Simulation summary

Calculations on a PKA on the N sublattice of Si3N4 (β-Si3N4 structure, PKA off the threefold axes with 3 Si neighbors, 182-atom supercell, 0 K, recoil direction ~3° from [0001] and 34° from the direction to a bonded neighbor, impact parameter 0.1 Å with the N atom 2.9 Å ahead, single trajectory, PKA energy 20.6 eV) with RPBE on r²SCAN geometries (remark: not checked against measurements) yield a stored energy E_stored of the displacement damage after structural relaxation of 6.21 eV.